Simulation summary

DFT (PBEsol) run on TiNiCoAl [F-43m] finished: c44 = 113.0 GPa, Poisson's ratio (Voigt–Reuss–Hill average) = 0.337, longitudinal acoustic velocity (polycrystalline average) = 6.564 km/s, transverse elastic wave velocity in the polycrystal = 3.255 km/s, Debye temperature from elastic constants = 473.1 K
TASK run on NiO2 [P63mc], (0001) plane strained biaxially by +1.5%, remaining dimensions unchanged finished: calculated lowest direct bandgap = 1.613 eV
hybrid DFT (HSE06) run on TaZr2 [P6/mmm] finished: calculated VBM–CBM gap = 0.00 eV
PBEsol+D3(BJ) run on CaSn2As [P4/mmm] finished: electronic density of states near the Fermi level (within about 0.2 eV) = 0.497 states/eV per atom